First-principles data

At the DFT (r2SCAN) level, B2 Ir2 Sr1 [Fddd, no. 70] shows a net moment of 0.00 μB per atom.
According to DFT (r2SCAN), Cs1 Na2 [Fd-3m, no. 227] has a net moment of 0.00 μB per atom.
At the DFT (r2SCAN) level, O1 Re3 Ru1 [P-3m1, no. 164] shows a net moment of 0.00 μB per atom.
At the HSEsol level, Ta4C3N [Pm-3m] shows a net moment of 0.00 μB per atom.
At the DFT (r2SCAN) level, B1 Sc3 Te2 Ti3 [P-62m, no. 189] shows a net moment of 0.00 μB per atom.
At the DFT (r2SCAN) level, Ga2 Ni6 Rh1 Zn3 [P1, no. 1] shows a net moment of 0.00 μB per atom.
At the r2SCAN+rVV10 level, BaWS4 [I41/a] shows a net moment of 0.00 μB per atom.
According to r2SCAN+rVV10, ZnInSb2Se4S2 [P21/m] has a net moment of 0.00 μB per atom.
According to r2SCAN+rVV10, Ba1 N1 O1 Sc1 [P4/nmm, no. 129] has a net moment of 0.00 μB per atom.
At the r2SCAN+rVV10 level, Ge1 In2 Li4 Mg1 S6 Te2 [P2, no. 3] shows a net moment of 0.00 μB per atom.
According to DFT (r2SCAN), Ga4 O5 [C2/m, no. 12] has a net moment of 0.00 μB per atom.
According to DFT (r2SCAN), Ru2HfGe [Fm-3m] has a net moment of 0.00 μB per atom.
According to hybrid DFT (HSE06), Ac3 La1 O9 [R3c, no. 161] has a net moment of 0.00 μB per atom.
At the DFT (r2SCAN) level, Ba4 O1 Zn2 [P4/mmm, no. 123] shows a net moment of 0.00 μB per atom.
According to DFT (r2SCAN), Al1 C29 N1 Si29 [P31m, no. 157] has a net moment of 0.00 μB per atom.
According to DFT (r2SCAN), B8 Br3 Ir6 Pt2 [P-1, no. 2] has a net moment of 0.00 μB per atom.
At the r2SCAN+U level, Er8WMo7O24 [P-1] (remark: 4f moments left out) shows a net moment of 0.00 μB per atom.
At the r2SCAN+rVV10 level, HgCd3S4 [P-43m] shows a net moment of 0.00 μB per atom.
According to DFT (r2SCAN), CsTi12Mo6N21 [P-31m] has a net moment of 0.00 μB per atom.
At the vdW-DF3-opt2 level, Ba8Zr3TiSe4S12 [Cmmm] shows a net moment of 0.00 μB per atom.
According to revTPSS, V5B6 [I41/amd] has a net moment of 0.00 μB per atom.
According to revTPSS, Ir3 La1 [R-3m, no. 166] has a net moment of 0.00 μB per atom.
According to hybrid DFT (HSE06), Ca2BiMnO6 [Cmc21] (remark: the magnetic order is undecided) has a net moment of 0.20 μB per atom.
According to DFT (r2SCAN), Pt4 Re3 [P63/m, no. 176] has a net moment of 0.00 μB per atom.